DFT results

r2SCAN gives the recoil ejection of F from the surface of rearranged form of fluorinated β-Ga2O3(010), with terminal F and bridging F (kick along the outward normal to the F atom, which has 1 F-Ga bond to the surface and is outermost, 1.37 nm² cell at 0 K) (remark: on a coarse k-mesh that may miss the band edges) a calculated band gap of the slab (before the kick) of 3.38 eV.
transition-state theory on r²SCAN+rVV10 predicts that the reaction PhSH → SPh* + H* (by S-H scission; PhSH = benzenethiol) on clean (0001) facet of Ru (supercell area 1.01 nm², p_gas = 10 Pa) (remark: this method missed its lab check on sticking probabilities; the saddle may be that of another motion) has a Arrhenius activation energy of the reaction from the adsorbed state (250 °C) of 0.28 eV, a log10 of the prefactor of the reaction from the adsorbed state in s⁻¹ (250 °C) of 12.5, a log10 of the rate constant of the reaction from the adsorbed state in s⁻¹ (250 °C) of 9.8, a log10 of the reverse rate constant in s⁻¹ (250 °C) of -3.2 and a log10 of the reaction probability per collision (250 °C) of 0.0.
r²SCAN+rVV10 predicts that one Mg atom on free-standing monolayer h-BN with a four-atom hole (one N and its three neighbours) (remark: this method missed its lab check) has a binding energy (at its deepest site, against the free atom, positive if bound) of 6.63 eV, an energy relative to bulk Mg (at its deepest site) of -4.82 eV and an energy relative to an adatom on the pristine sheet (at its deepest site) of -6.49 eV.
PBEsol predicts that polar orthorhombic Hf0.5Zr0.5O2 (space group 29) with cation-site Sr at 3.12% and compensating O vacancies on 1.56% of the O sublattice ((001) epitaxial film, +1% biaxial strain, alloy modeled by one Zr16Hf15SrO63 SQS) (remark: not checked against measurements) has a mean static permittivity (at fixed strain) of 25.6, a static permittivity normal to the film (at fixed strain) of 26.5, a mean optical permittivity of 5.26, a static permittivity along the long axis a (at fixed strain) of 22.4, a static permittivity along b (at fixed strain) of 28.1 and a static permittivity along the polar axis c (at fixed strain) of 26.5.
r²SCAN+rVV10 predicts that antipolar orthorhombic Hf0.5Zr0.5O2 (Pbca) with 3.12 cat.% Gd, 3.12 cat.% Sc and charge-compensating oxygen vacancies (1.56% of O sites) (fully relaxed Hf15Zr15GdScO63 supercell, one special quasi-random structure) has a volume per cation site of 33.47 Å³.
optB88-vdW//r²SCAN+rVV10 gives the reaction [C5H14NSi]* + AlCl3 → Cl* + [C5H14NSi]AlCl2* at a full inhibitor layer of (dimethylamino)trimethylsilane (bound by SiMe3(NMe2) → SiC5H14N* + ½ H2; 2.0 per nm²) on clean (110) facet of W (1.48 nm² supercell) (remark: not checked against measurements; a higher saddle may lie on the way; from a constrained structure, not a true saddle) a transition-state energy (relative to the separated reactants) of 0.48 eV and an activation barrier (from the adsorbed state) of 2.02 eV.
ωB97M-V//ωB97X-D3(BJ) predicts that the gas-phase dissociation SnMe3(GeH3)⁺ → SnMe3⁺ + GeH3 (remark: not checked against measurements) has a dissociation energy at 0 K of 0.82 eV.
rev-vdW-DF2//r²SCAN+rVV10 gives the reaction Si(nBu)(OH)3 → C4H11O3Si* + H* (by O-H scission, opening one of the surface's Si-O bonds; Si(nBu)(OH)3 = butyltrihydroxysilane) on methylated amorphous SiO2 as a model for SiOCH, with 2.8 Si–CH3 nm⁻² and 1.4 OH nm⁻² (1.45 nm² supercell) (remark: not checked against measurements; one patch of a glass that a learned potential made; the slab may have a lower form) a reaction energy (from the separated reactants to the adsorbed products) of -1.19 eV.
HISS predicts that V_Ga–3H near the a-Al2O3/a-InGaZnO4 interface (0.4 Å from interface 1 on the amorphous InGaZnO4 side) (remark: one site in one model; includes a wider rearrangement of the stack; not checked against measurements) has a binding energy (positive if bound) relative to 3 free H atoms (charge +2 before and after) of 12.89 eV, a binding energy (positive if bound) relative to 3 free H atoms (charge +1 before and after) of 11.85 eV, a binding energy (positive if bound) relative to 3 free H atoms (charge 0 before and after) of 13.81 eV and a binding energy (positive if bound) relative to 3 free H atoms (Fermi level at mid-gap of amorphous InGaZnO4) of 12.96 eV.
LDA gives wz-GaN with a cation-site Gd concentration of 16.7% ((0001) epitaxial film, -1% biaxial strain, alloy modeled by one Ga40Gd8N48 SQS) (remark: not checked against measurements) a longitudinal sound speed along c at open circuit of 6.78 km/s.
HSE06-D3(BJ)//r²SCAN+rVV10 predicts that bis(cyclopentadienyl)dimethylhafnium adsorbed on a full inhibitor layer of acetylacetone (enol) (bound by Hacac + OH* → C5H7O2* + H2O; 3.3 per nm²) on a-HfO2 (6.7 OH/nm²) (1.19 nm² supercell) (remark: not checked against measurements; one patch of a glass that a learned potential made) has a molecular adsorption energy (negative if bound) of -0.69 eV.
HSE06 on r²SCAN+rVV10 geometries gives Y:Hf0.5Zr0.5O2 in the antipolar Pbca phase, 6.25 cation% Y, with compensating V_O on 1.56% of O sites (epitaxial constraint: polar phase (001), biaxial strain -2%, orientation of lowest energy for this phase, 1 SQS, Hf15Zr15Y2O63) (remark: not checked against measurements) an energy relative to the polar Pca21 film of -40.2 meV per formula unit.
r²SCAN+rVV10 gives a 5-atom Co cluster on TiN(111) capped by 1 ML NH occupying the N sites of the following layer (lowest-lying isomer found, unreacted with the support) (remark: this method missed its lab check; rests on an intact structure that is metastable against reacting with the surface; an idealized termination; the reference is hcp Co, though this method puts fcc lower) an energy per atom relative to the bulk metal of 1.87 eV.
r2SCAN predicts that Si at the La position in A-La2O3 (charge state +1) (remark: such values missed their lab check) has an initial-state O 1s binding-energy shift from the perfect crystal (mean over 2 atoms 1.6 Å from the defect's centre) of 0.59 eV, an initial-state O 1s binding-energy shift from the perfect crystal (one atom 1.7 Å from the defect's centre, the lower in value of 2 sorts there) of 0.59 eV, an initial-state O 1s binding-energy shift from the perfect crystal (one atom 1.7 Å from the defect's centre, the higher in value of 2 sorts there) of 0.78 eV, an initial-state O 1s binding-energy shift from the perfect crystal (one atom 3.6 Å from the defect's centre) of -0.29 eV and an initial-state O 1s binding-energy shift from the perfect crystal (mean over 2 atoms 3.7 Å from the defect's centre) of -0.28 eV.
r2SCAN predicts that W in an interstitial position in zinc-blende ZnSe (space group F-43m) (remark: the spin is unsure; a lower state may be missing) has a unpaired electrons (charge +3) of 3, a unpaired electrons (charge +2) of 2, a unpaired electrons (charge +1) of 1, a unpaired electrons (charge 0) of 0.0, a local moment on the W atom (charge +3, in its PAW sphere) of 2.32 μB and a local moment on the W atom (charge +2, in its PAW sphere) of 1.56 μB.
ωB97M-V//ωB97X-D3(BJ) predicts that the gas-phase reaction e + SbH2(SH) → SbH(SH) + H⁺ + 2e (remark: not checked against measurements) has a thermochemical threshold energy at 0 K of 16.10 eV.
PBE0-D3(BJ)//ωB97X-D3(BJ) predicts that gaseous SiEt(OMe)2 (name: ethyldimethoxosilicon) (remark: not checked against measurements) has a vertical ionization energy of 7.21 eV, an adiabatic ionization energy of 5.92 eV, a vertical electron affinity of 0.27 eV, an adiabatic electron affinity of 1.04 eV and an anion vertical detachment energy of 1.76 eV.
RPBE//rev-vdW-DF2 gives atomic C adsorbed on Co/Si-terminated CoSi(100) precovered with 15.4 Si per nm² (1.17 nm² cell) (remark: the same calculation in rev-vdW-DF2 missed its lab check on clean surfaces; the surface itself rearranges) a formation energy (against CH4(g) and H2(g)) of 1.89 eV and a change in adsorption energy from the clean surface (positive if weaker) of -1.19 eV.
DD-r²SCAN gives a pair made of O at the C position and the Si vacancy in 4H-SiC (space group P63mc) (on a hexagonal C lattice site and a quasi-cubic Si lattice site, total spin moment 1 μB in the -1 charge state and 0 μB in the -2 charge state) (remark: such values missed their lab check) an emission width at 0 K (electron capture at charge -1) of 0.43 eV and an emission width at 0 K (hole capture at charge -2) of 0.39 eV.
ωB97M-V//r²SCAN+rVV10 predicts that (3-aminopropyl)triethoxysilane adsorbed on β-Si3N4(0001) with 6.0 NH2 and 6.0 NH per nm² (coverage 0.67 × 10¹⁴ cm⁻², molecular state) (remark: not checked against measurements) has an adsorption energy (negative if bound) of -1.03 eV.
rev-vdW-DF2 gives CHNH2* dissociation to CHNH* + H* at the (110) surface of molybdenum a N-H distance in the transition state (breaking bond) of 1.41 Å, a magnitude of the transition state's imaginary frequency (rigid slab) of 1253 cm-1, a net Bader charge on the adsorbate in the transition state of -0.91 e and a zero-point correction to the forward barrier of -0.17 eV.
LAK on r²SCAN geometries predicts that a Zn atom (neighbours O at 1.94, 1.97, 1.98 and 2.00 Å; nearest metal Zn at 2.94 Å; 2.9 Å from the defect) at interstitial H (charge 0; as H on metal; nearest metals Zn at 2.0 Å, Zn at 2.1 Å, Ga at 2.8 Å, Zn at 2.9 Å and Ga at 3.0 Å) in amorphous In-Ga-Zn-O (In:Ga:Zn = 2:2:1) (remark: a learned potential made the glass; the isotropic part lacks core polarization; this form is never the stable one in HSE06) has an isotropic ⁶⁷Zn hyperfine coupling of -5.2 MHz, a principal ⁶⁷Zn hyperfine value (smallest in size) of -5.0 MHz, a principal ⁶⁷Zn hyperfine value (middle in size) of -5.3 MHz and a principal ⁶⁷Zn hyperfine value (largest in size) of -5.4 MHz.
r2SCAN gives an In atom (bonded to 5 O; 3.41 Å from the defect) at interstitial H (charge -1; as H on metal; nearest metals Ga at 1.6 Å, In at 2.7 Å, Ga at 2.7 Å, Ga at 2.9 Å and Zn at 2.9 Å) in underdense amorphous InGaZnO4 of density 5.24 g/cm³ (remark: such values missed their lab check, which had only other elements; a learned potential made the glass; usually not the lowest form at this charge) a quadrupole coupling C_Q of ¹¹⁵In of 243 MHz and a field-gradient asymmetry η of 0.80.
r²SCAN-D4//PBE0-D3(BJ) predicts that the gas-phase reaction RhI3 + H2 → RhHI2 + HI (remark: not checked against measurements; a ground state's spin is unsure) has a reaction enthalpy at 298 K of 63.4 kJ/mol.
transition-state theory on ωB97M(2)//PBE0-D3(BJ) predicts that the gas-phase reaction Li(iPr-amd) + H2O → Li(OH) + HiPr-amd (iPr-amd: N,N'-diisopropylacetamidinato) (remark: not checked against measurements; the saddle lies below the separated products; the reactants first form a complex; the barrier from the reactants' complex may be much higher) has a log10 of the rate per molecule in s⁻¹ under 100 Pa of the co-reactant (200 °C) of 3.7, a log10 of the rate per molecule in s⁻¹ under 100 Pa of the co-reactant (300 °C) of 4.3 and a log10 of the rate per molecule in s⁻¹ under 100 Pa of the co-reactant (400 °C) of 4.8.
PBE0-D3(BJ)/SMD//B3LYP-D4 predicts that the aqueous reaction CH3COOH + Ga(OH)2(PH2)(H2O) → Ga(OH)2(OC(O)(CH3))(H2O) + PH3 (undissociated molecules at 1 mol/L in pure water, no explicit solvent) (remark: checked against only a few measurements) has a Gibbs energy of reaction at 25 °C of -27.3 kJ/mol.
PBEsol ΔSCF on r²SCAN+rVV10 geometries gives a surface Ta atom (bonded to 5 N, and to Si of the adsorbate; 0.6 Å below the adsorbate-free surface's top heavy atom) beside reacted SiMe3Cl (split into C3H9Si (on Ta) and Cl (on Ta)) on structurally distorted (100)-oriented cubic TaN with a bare surface (areal coverage of 0.65 per square nanometer) (remark: its lab check passed, but had no case like this; the thin slab distorts; the surface is metastable, as it has a lower form; the slab is probably too thin, so it may be 0.4 eV off; other products may be lower) a core-level Ta 4f7/2 binding-energy shift (relative to the substrate's own line) of -0.41 eV.
harmonic transition-state theory on RPBE//rev-vdW-DF2 predicts that loss of one Br atom from adsorbed TaBr4 to the surface, forming TaBr3* and Br*, on Si-terminated TaSi2(10-12) (remark: the surface itself rearranges) has a log10 of the backward rate constant in s⁻¹ (300 °C, per site at unit coverages) of 7.4.
transition-state theory on HSE06-D3(BJ)//r²SCAN+rVV10 gives Ge2H6 adsorbed on chlorine-passivated Si0.5Ge0.5(100)-(2×1) surface with a single Cl on every dimer atom (1.22 nm² supercell) (remark: not checked against measurements; a lower, reacted state exists; one random arrangement of the alloy) a log10 of the rate constant of molecular desorption in s⁻¹ (150 °C) of 12.7.
ωB97M-V/SMD//B3LYP-D4 gives Si–N bond cleavage by F⁻ in the silicon nitride cluster model Si(NH2)3-NH2 in aqueous solution (associative pathway, 3 additional explicit waters, etchant concentration 1 mol/L) (remark: this method missed its lab check; ωB97M-V's Si-N barriers are far below those from measured etch rates) a Gibbs energy barrier at 25 °C (largest rise from the reactants or any minimum reached first) of 74.1 kJ/mol, a log10 of the Eyring rate per bond in s⁻¹ (25 °C, 1 mol/L of etchant) of -0.2 and a log10 of the second-order Eyring rate constant per bond in L mol⁻¹ s⁻¹ (25 °C, dilute limit) of -0.2.
r²SCAN+SOC gives BaCu6As2 (space group P4/mmm) (relaxed using the r2SCAN functional) a ballistic conductance per area (across the (001) plane) of 0.313 ×10¹⁵ S/m², a ballistic conductance per area (across the (100) plane) of 0.432 ×10¹⁵ S/m², a ballistic conductance per area (across the (110) plane) of 0.480 ×10¹⁵ S/m², a ballistic conductance per area (across the (101) plane) of 0.441 ×10¹⁵ S/m² and a ballistic conductance per area (across the (111) plane) of 0.478 ×10¹⁵ S/m².
HSE06-D3(BJ) on r²SCAN+rVV10 geometries predicts that the H-WSTe/WSe2 van der Waals bilayer (AbA CaC, upper layer ordered Te-W-S from the interface) (atomic planes listed from the bottom, A/B/C for anions, layers strained to share one in-plane unit cell) (remark: not checked against measurements; sensitive to the layer spacing, which this method didn't relax) has an energy relative to AbA BcB stacking of -14.51 meV per unit cell.